First-principles data

TiCrC2 (R-3m), (11-20) surface, d_slab = 8.8 Å
functional: DFT (PBEsol)
remark: doubtful
work function φ: 4.46 eV

Hf2TiSnS8 (Pm), free-standing 2D crystal, 1L
functional: PBE+D3(BJ)
energy of cleavage: 0.39 J/m^2

zinc-blende CdS (F-43m), (110) surface, 10.3 Å film
functional: DFT (PBE)
remark: doubtful: it includes the strain energy of another functional's geometry
γ_surf: 0.36 J/m^2

orthorhombic zinc silicon nitride, (100) surface, d_slab = 13.2 Å
functional: HSE06@PBE
E_vac − E_CBM: 3.13 eV

1T-TiSe2 (P-3m1), sheet, 2 layers
functional: optB88-vdW
work function φ: 5.59 eV

ordered CdSe0.5Te0.5 (P3m1), (11-20) surface, d_slab = 4.5 Å
functional: DFT (r2SCAN)
ionization potential (IP): 5.97 eV

ordered AgAsS1.5Te1.5 (Cm)
functional: DFT (PBEsol)
E_f: 0.05 eV/atom

BiSbSe3 (R3m), free-standing 2D crystal, 2L
functional: PBE+D3
remark: doubtful
E_vac − E_CBM: 4.95 eV

ordered Mo0.75W0.25Si2 (Immm)
functional: WC
electronic density of states near the Fermi level (within about 0.4 eV): 0.127 states/eV per atom

gallium(III) antimonide
functional: DFT-LDA
E_f: -0.12 eV/atom
measured: formation enthalpy = -44 kJ/mol (zincblende, 298 K)

ordered Zr0.75Ti0.25N (Pm-3m)
functional: optB88-vdW
electronic density of states near the Fermi level (within about 0.4 eV): 0.402 states/eV per atom

Hf3SnSe2S6, free-standing 2D crystal
functional: PET-OMat-S (machine-learned potential)
remark: doubtful: the cell and its end members may not have kept one structure
alloy formation energy referenced to the corresponding Sn2SeS3 and Hf2SeS3 sheets: 34.12 meV/atom